DFT results

- cubic TiTaMn$_{2}$ in Fm$\bar{3}$m, No. 225: r²SCAN bulk modulus K 203 GPa
- tetragonal LaHf$_{4}$Mo$_{2}$ in P4/nmm, No. 129: r²SCAN ρ$_{calc}$ 11.29 g/cm³, formation energy with respect to competing phases 89 meV per atom, atomisation energy per atom 5.79 eV atom⁻¹, DOS at the Fermi level 1.12 per eV per atom